DFT results

At the HSE06 hybrid DFT level, the point defect Tc_Ti in rutile (titanium dioxide) (charge -1, spin 1, about D2h symmetry, nucleus: Ti with 6 O at 1.86 to 2.05 Å, 2.84 Å from the atom with the most spin, mean of 2 alike) (remark: hardly checked against measurements for such a metal; the orbital term is left out, and may be large) shows a dipolar hyperfine constant T for ⁴⁷Ti (A∥ = a_iso + 2T) of 0.36 MHz.
According to HSE06 hybrid DFT, a nearest-neighbor Ti_In–Mg_In pair in cubic indium oxide (charge +1, spin 1/2, on the In site with 6 O at a mean 2.18 Å and the In site with 6 O at a mean 2.19 Å, about C1 symmetry, nucleus: Ti with 6 O at 1.93 to 2.06 Å, part of the defect, 1.93 Å from the atom with the most spin) (remark: transition-metal guests' couplings missed their lab check; a lower, rearranged state exists; the orbital term is left out, and may be large) has a dipolar hyperfine constant T for ⁴⁷Ti (A∥ = a_iso + 2T) of -0.18 MHz.
At the PBEsol on HSE06 geometries level, Ti on Ga's site in zinc-blende GaAs [F-43m] (charge 0, spin 1/2, about D2d symmetry, nucleus: Ti with 4 As at 2.51 to 2.52 Å, part of the defect and with the most spin) (remark: transition-metal guests' couplings missed their lab check; a mean over unlike nuclei or directions; another electronic state than HSE06's; the orbital term is left out, and may be large) shows a dipolar hyperfine constant T for ⁴⁷Ti (A∥ = a_iso + 2T) of -1.90 MHz.
According to r²SCAN on HSE06 geometries, a nearest-neighbor Ti_Si–P_C pair in 4H-silicon carbide (4H polytype, charge 0, spin 1/2, on the quasi-cubic site of C and the quasi-cubic site of Si, about Cs symmetry, nucleus: Ti with 4 C at 1.97 to 2.40 Å, 1 P at 2.36 Å and 1 Si at 2.63 Å, part of the defect and with the most spin) (remark: transition-metal guests' couplings missed their lab check; not fully relaxed; the orbital term is left out, and may be large; in a test radical the isotropic part was over 25% off the all-electron value) has a dipolar hyperfine constant T for ⁴⁷Ti (A∥ = a_iso + 2T) of 9.40 MHz.
According to PBEsol on HSE06 geometries, interstitial Ti in diamond-cubic Ge [Fd-3m] (at the measured lattice, charge +2, spin 1, about C3v symmetry, nucleus: Ti with 10 Ge at 2.57 to 2.93 Å, part of the defect and with the most spin) (remark: transition-metal guests' couplings missed their lab check; the orbital term is left out, and may be large) has a dipolar hyperfine constant T for ⁴⁷Ti (A∥ = a_iso + 2T) of 1.88 MHz.
At the HSE06 hybrid DFT level, Al on Si's site next to Ti on Hf's site in HfSiO4 [I41/amd] (charge +2, spin 3/2, about C1 symmetry, nucleus: Ti with 7 O at 1.93 to 2.30 Å, part of the defect, 4.64 Å from the atom with the most spin) (remark: transition-metal guests' couplings missed their lab check; the orbital term is left out, and may be large) shows a dipolar hyperfine constant T for ⁴⁷Ti (A∥ = a_iso + 2T) of 0.08 MHz.
At the r²SCAN on HSE06 geometries level, the point defect Pd_Ti in antiferrodistortive strontium titanate (charge -2, spin 1, about Ci symmetry, nucleus: Ti with 6 O at 1.80 to 2.02 Å, 3.9 Å from the atom with the most spin, mean of 4 alike) (remark: hardly checked against measurements for such a metal; some of the distortion may be the host's own; the orbital term is left out, and may be large; in a test radical the isotropic part was over 25% off the all-electron value) shows a dipolar hyperfine constant T for ⁴⁷Ti (A∥ = a_iso + 2T) of -0.70 MHz.